compound, system, functional, remark, transition-state energy relative to the gas-phase reactant [eV]
elementary step H2O2* ⟶ OOH* + H* on an Ir(111) surface precovered with hexafluoroacetylacetonate at 1.9 nm⁻², "1.61 nm² cell, hfac: hexafluoroacetylacetonate", RPBE//rev-vdW-DF2, "the barrier may be far too high, as the path may not begin at the reactant's lowest pose; any barrier to entering the layer is left out; only an estimate, as no saddle converged; a reactant or product has no intact minimum; further bonds break past the saddle", 0.81
elementary step Mo(C6H6)(CO)3* → Mo(C6H6)(CO)2* + CO* on Mo(110) in the presence of 9.1 preadsorbed CO per nm², 1.75 nm² cell, optB88-vdW//rev-vdW-DF2, "the same calculation in rev-vdW-DF2 missed its lab check on clean surfaces' barriers; the barrier may be too high, as the path starts above the reactants' lowest state; any barrier to entering the layer is left out", -2.74
reaction chd* → cyclo[CH2CHCHCHCHCH]* + H* on Ru(0001) precovered with 11.8 H per nm², "1.02 nm² cell, chd: 1,3-cyclohexadiene", RPBE//rev-vdW-DF2, any barrier to entering the layer is left out, 0.47
reaction Rh(EtCp)(cod)* → Rh(cod)* + (EtCp)* on Rh(100), "cod: 1,5-cyclooctadiene", optB88-vdW//rev-vdW-DF2, "the same calculation in rev-vdW-DF2 missed its lab check; only an estimate, as no saddle converged", -1.63